Crystal  Case  Functional  Remark  Result
F/GaAs(110) with 17.7 F atoms nm⁻² adsorbed on the originally clean surface  in-plane supercell area: 1.35 nm2  r²SCAN+rVV10  a rebuilt layer, which a real surface needn't reach  average Bader charge, before surface modification, on surface Ga atoms that receive 1 added F 0.73 e; average Bader charge on surface Ga atoms with 1 added F, after surface modification 1.10 e; mean Ga–As back-bond length before modification, for back bonds that stay intact, surface Ga bonded to 1 of the added F 2.460 Å; average length of the unbroken Ga–As back bonds after surface modification, for surface Ga atoms with 1 added F attached 2.457 Å
Ag(111) surface carrying 3.5 adsorbed oxygen atoms per nm², with no termination before adsorption  in-plane supercell area: 0.86 nm2  r²SCAN+rVV10  -  average Bader charge, before surface modification, on surface Ag atoms that receive 1 added O -0.02 e; average Bader charge on surface Ag atoms with 1 added O, after surface modification 0.23 e; ⟨d(Ag–Ag)⟩ of the intact back bonds before modification for surface Ag bonded to 1 of the added O atoms 2.881 Å; avg. Ag-Ag back bond length, modified surface, intact bonds, surface Ag with 1 added O 2.888 Å
F/ZrN(100) with 9.5 F atoms nm⁻² adsorbed on the originally clean surface  in-plane supercell area: 0.84 nm2  r²SCAN+rVV10  a rebuilt layer, which a real surface needn't reach; its electronic state is in doubt  ⟨q_Bader⟩ before modification, lifted surface Zr bonded to 5 added F 1.99 e; ⟨q_Bader⟩ after modification, lifted surface Zr bonded to 5 added F 2.80 e
Si(111), each top Si atom capped by one H, after adsorption of 3.5 HCl nm⁻²  in-plane supercell area: 1.15 nm2  r²SCAN+rVV10  a rebuilt layer, which a real surface needn't reach  average Bader charge, before surface modification, on surface Si atoms that receive 1 added H 0.34 e; average Bader charge on surface Si atoms with 1 added H, after surface modification 1.04 e
I/InP(110) with 8.2 I atoms nm⁻² adsorbed on the originally clean surface  in-plane supercell area: 1.47 nm2  r²SCAN+rVV10  a rebuilt layer, which a real surface needn't reach  ⟨q_Bader⟩ before modification, lifted surface In bonded to 4 added I 0.87 e; ⟨q_Bader⟩ after modification, lifted surface In bonded to 4 added I 1.15 e
rearranged fluorinated (1̄11)-oriented monoclinic HfO₂ surface with F, after adsorption of 3.1 × 10¹⁴ HF molecules/cm²  in-plane supercell area: 1.31 nm2  r²SCAN+rVV10  a rebuilt layer, which a real surface needn't reach  ⟨q_Bader⟩ before modification, lifted surface O bonded to 2 added H -1.31 e; ⟨q_Bader⟩ after modification, lifted surface O bonded to 2 added H -1.25 e; mean d(O–Hf) of intact back bonds before modification (lifted surface O bearing 2 added H) 2.013 Å; average length of the intact O–Hf back bonds after surface modification (lifted surface O bonded to 2 added H) 2.203 Å
TiSi₂(C54)(001), rearranged from the bare surface, at 15.3 adsorbed S per nm²  in-plane supercell area: 1.57 nm2  r²SCAN+rVV10  a rebuilt layer, which a real surface needn't reach  ⟨q_Bader⟩ before modification, lifted surface Si bonded to 4 added S -0.59 e; ⟨q_Bader⟩ after modification, lifted surface Si bonded to 4 added S 2.70 e
Rh(111) surface carrying 24.1 adsorbed oxygen atoms per nm², with no termination before adsorption  in-plane supercell area: 0.75 nm2  r²SCAN+rVV10  a rebuilt layer, which a real surface needn't reach; r2SCAN+rVV10's magnetism here may be an artefact  average Bader charge, before surface modification, on surface Rh atoms that receive 4 added O -0.05 e; average Bader charge on surface Rh atoms with 4 added O, after surface modification 1.03 e; ⟨d(Rh–Rh)⟩ of the intact back bonds before modification for surface Rh bonded to 4 of the added O atoms 2.671 Å; avg. Rh-Rh back bond length, modified surface, intact bonds, surface Rh with 4 added O 2.871 Å
initially adsorbate-free 4H-SiC(112̄0) bearing 7.5 adsorbed HBr per nm²  in-plane supercell area: 1.07 nm2  r²SCAN+rVV10  -  average Bader charge, before surface modification, on surface C atoms that receive 1 added H -2.76 e; average Bader charge on surface C atoms with 1 added H, after surface modification -2.27 e; mean C–Si back-bond length before modification, for back bonds that stay intact, surface C bonded to 1 of the added H 1.793 Å; average length of the unbroken C–Si back bonds after surface modification, for surface C atoms with 1 added H attached 1.847 Å
slab of GaN(0001) passivated with NH₂ on ¾ of its uppermost Ga atoms and NH₃ on the remaining ¼, at an added HCl coverage of 7.6 per nm²  in-plane supercell area: 1.05 nm2  r²SCAN+rVV10  a rebuilt layer, which a real surface needn't reach; the polar slab has an unscreened field  ⟨q_Bader⟩ before modification, lifted surface Ga bonded to 1 added Cl 1.68 e; ⟨q_Bader⟩ after modification, lifted surface Ga bonded to 1 added Cl 1.73 e
reconstructed hydroxylated tetragonal SrTiO₃(001) with SrO termination, μ2-OH bridging two Sr plus lattice OH, after substitution of 0.8 OH/nm² by F  in-plane supercell area: 1.21 nm2  r²SCAN+rVV10  -  average Bader charge, before surface modification, on surface Sr atoms that receive 1 added F 1.63 e; average Bader charge on surface Sr atoms with 1 added F, after surface modification 1.64 e; mean Sr–O back-bond length before modification, for back bonds that stay intact, surface Sr bonded to 1 of the added F 2.613 Å; average length of the unbroken Sr–O back bonds after surface modification, for surface Sr atoms with 1 added F attached 2.612 Å
(111)-oriented bixbyite-phase Y₂O₃ with HCl adsorbed on its previously bare surface at an areal density of 9.3 nm⁻²  in-plane supercell area: 1.94 nm2  r²SCAN+rVV10  a rebuilt layer, which a real surface needn't reach  ⟨q_Bader⟩ before modification, lifted surface Y bonded to 3 added Cl 2.18 e; ⟨q_Bader⟩ after modification, lifted surface Y bonded to 3 added Cl 2.24 e; mean d(Y–O) of intact back bonds before modification (lifted surface Y bearing 3 added Cl) 2.197 Å; average length of the intact Y–O back bonds after surface modification (lifted surface Y bonded to 3 added Cl) 2.368 Å
initially bare rutile SnO2(110), after replacing 7.0 O per nm² by 2 Br each  1.29 nm² cell  r²SCAN+rVV10  a rebuilt layer, which a real surface needn't reach; sensitive to the slab's thickness  ⟨q_Bader⟩ before modification, lifted surface Sn bonded to 3 added Br 2.56 e; ⟨q_Bader⟩ after modification, lifted surface Sn bonded to 3 added Br 2.00 e; mean d(Sn–O) of intact back bonds before modification (lifted surface Sn bearing 3 added Br) 2.080 Å; average length of the intact Sn–O back bonds after surface modification (lifted surface Sn bonded to 3 added Br) 2.024 Å
diamond(111), with one H on each top C atom, after replacing 18.3 H per nm² by Cl  in-plane supercell area: 0.88 nm2  r²SCAN+rVV10  a rebuilt layer, which a real surface needn't reach  average Bader charge, before surface modification, on surface C atoms that receive 1 added Cl 0.00 e; average Bader charge on surface C atoms with 1 added Cl, after surface modification 0.13 e; ⟨d(C–C)⟩ of the intact back bonds before modification for surface C bonded to 1 of the added Cl atoms 1.540 Å; avg. C-C back bond length, modified surface, intact bonds, surface C with 1 added Cl 1.540 Å
Al(100) surface carrying 0.8 adsorbed iodine atoms per nm², with no termination before adsorption  in-plane supercell area: 1.27 nm2  r²SCAN+rVV10  -  average Bader charge, before surface modification, on surface Al atoms that receive 1 added I 0.00 e; average Bader charge on surface Al atoms with 1 added I, after surface modification 0.29 e; ⟨d(Al–Al)⟩ of the intact back bonds before modification for surface Al bonded to 1 of the added I atoms 2.839 Å; avg. Al-Al back bond length, modified surface, intact bonds, surface Al with 1 added I 2.869 Å
surface of amorphous InGaZnO₄, initially clean, with HCl adsorbed at an areal density of 6.0 nm⁻²  in-plane supercell area: 1.16 nm2  r²SCAN+rVV10  a rebuilt layer, which a real surface needn't reach; one patch of a glass that a learned potential made  average Bader charge, before surface modification, on surface Zn atoms that receive 1 added Cl 1.30 e; average Bader charge on surface Zn atoms with 1 added Cl, after surface modification 1.30 e; mean Zn–O back-bond length before modification, for back bonds that stay intact, surface Zn bonded to 1 of the added Cl 1.970 Å; average length of the unbroken Zn–O back bonds after surface modification, for surface Zn atoms with 1 added Cl attached 1.948 Å
otherwise bare NiSi(010) slab (Pnma, with b the smallest lattice parameter) carrying 14.2 S adatoms per nm²  in-plane supercell area: 1.13 nm2  r²SCAN+rVV10  a rebuilt layer, which a real surface needn't reach; the starting surface has a lower form  average Bader charge, before surface modification, on surface Ni atoms that receive 2 added S -0.43 e; average Bader charge on surface Ni atoms with 2 added S, after surface modification -0.10 e; mean Ni–Si back-bond length before modification, for back bonds that stay intact, surface Ni bonded to 2 of the added S 2.309 Å; average length of the unbroken Ni–Si back bonds after surface modification, for surface Ni atoms with 2 added S attached 2.329 Å
amorphous Si2N2O with 1.7 NH2, 3.4 OH and 3.4 NH per nm², after adsorbing 6.8 HCl per nm²  1.18 nm² cell  r²SCAN+rVV10  a rebuilt layer, which a real surface needn't reach; one patch of a glass that a learned potential made; the starting surface has a lower form  ⟨q_Bader⟩ before modification, lifted surface N bonded to 2 added H -1.59 e; ⟨q_Bader⟩ after modification, lifted surface N bonded to 2 added H -1.12 e